## barium orthogermanate in Pna2₁, no. 33
r2SCAN meta-GGA results
theoretical smallest direct band-gap energy Eg,dir: 4.88 eV

## C₁₃H₁₄N₄O₄ in P1̄, no. 2
r2SCAN+rVV10 results
ΔE(VB1–VB2): 0.25 eV